Q: What does DFT (r2SCAN) give for Hf3GeAs2 in Immm (remark: metallic, and in good metals electrons carry most of the heat)?
A: The B/G ratio is 1.78, the v<sub>l</sub> is 4.63 km s⁻¹, the sound velocity v<sub>T</sub> (shear mode) is 2.62 km s⁻¹, the mean sound velocity v<sub>m</sub> is 2.91 km s⁻¹, the Debye temperature θ<sub>D</sub> is 321 K and the minimum lattice thermal conductivity κ<sub>min</sub> is 0.75 W/m·K.

Q: What does DFT (r2SCAN) give for CmCO in C2/m, monoclinic?
A: The Bader partial charge averaged over Cm sites is 2.06 e, the average QTAIM charge of C is -0.72 e and the average QTAIM charge of O is -1.34 e.

Q: What does DFT (r2SCAN) give for NaAgRhF<sub>6</sub> in P4<sub>2</sub>nm, tetragonal?
A: The heat of formation is -2.0 eV/atom.

Task: estimate the r2SCAN+SOC result for monoclinic ThTl3F7 in Cm.
Answer: spin-orbit-induced spin splitting in the valence band 0.00 meV, valence-band spin-splitting constant 0.05 eV Å and magnitude of the conduction-band spin splitting 29 meV

Task: estimate the DFT (r2SCAN) result for Ba<sub>3</sub>Sr<sub>2</sub>Pd<sub>3</sub> in Cm, monoclinic.
Answer: heat of formation -0.4 eV/atom

Q: What does r2SCAN shifted to the HSE06 gap give for tetragonal Sr2Pb2DyCu3O8 in P4/mmm, tetragonal (remark: 4f levels left out)?
A: The computed energy difference ΔE (absorption onset minus band gap) is 0.05 eV, the threshold energy for direct absorption of 10 per micrometer is 2.84 eV, the linear absorption coefficient (direct transitions, 589 nm) is 0.00 per μm and the maximum theoretical PV efficiency for a 0.5-micrometer-thick absorber (direct absorption only) is 15.0 %.

Task: estimate the r2SCAN+rVV10 result for PbSnI<sub>4</sub> in C2/m, monoclinic.
Answer: computed min. direct gap (incl. SOC) 1.66 eV

Q: What does r2SCAN+U give for Ag<sub>5</sub>CuF<sub>8</sub> in Cm, monoclinic?
A: The computed E<sub>g</sub> is 0.5 eV.

Task: estimate the DFT (r2SCAN) result for Zn<sub>7</sub>Al in I4/mmm, tetragonal.
Answer: heat of formation 0.0 eV/atom

Q: What does r2SCAN+U shifted to the HSE06 gap give for Cr<sub>2</sub>Si<sub>2</sub>O<sub>7</sub> in C2/m, monoclinic?
A: The index of refraction at 589 nm almost perpendicular to the ab-plane is 1.85, the b-axis refractive index at 589 nm is 1.88 and the index of refraction at 589 nm along a principal axis tilted 6° from a is 1.96.

Q: What does DFT (r2SCAN) give for La<sub>2</sub>Cu<sub>2</sub>Al in Immm, orthorhombic?
A: The shear modulus is 15.9 GPa, the modulus of elasticity is 43.7 GPa, the Poisson coefficient is 0.37, the D<sub>calc</sub> is 6.38 g cm⁻³, the inverse volume compressibility is 51.3 GPa and the elastic anisotropy (universal index) is 1.2.

Task: estimate the DFT (r2SCAN) result for ZnTi<sub>4</sub>N<sub>3</sub> in P6<sub>3</sub>/mmc, hexagonal.
Answer: ε<sub>1</sub> at 633 nm -4.8 and dielectric loss factor ε″ at 633 nm wavelength 25

Q: What does r2SCAN+rVV10 give for KBaPSe<sub>4</sub> in Pnma, orthorhombic?
A: The average QTAIM charge of K is 0.85 e, the average QTAIM charge of Ba is 1.47 e, the average QTAIM charge of P is 0.53 e and the average QTAIM charge of Se is -0.71 e.

Q: What does r2SCAN+rVV10 give for disulfur dibromide (S<sub>2</sub>Br<sub>2</sub>) in Aea2, orthorhombic?
A: The electron effective mass along [010] is 2.3 m₀, the electron effective mass along c is 2.5 m₀ and the electron effective mass along a is 41 m₀.

Task: estimate the DFT (r2SCAN) result for RuCuGa<sub>2</sub> in Cmme, orthorhombic.
Answer: ε″ (interband, 0.5 eV) 30, ε″ (interband, 0.75 eV) 41, ε″ (interband, 1 eV) 32, ε″ (interband, 1.25 eV) 14, ε″ (interband, 1.5 eV) 12 and ε″ (interband, 2 eV) 15

Q: What does DFT (r2SCAN) give for Zr<sub>5</sub>NbC<sub>5</sub> in C2/m, monoclinic?
A: The mean atomic volume is 14 A^3/atom.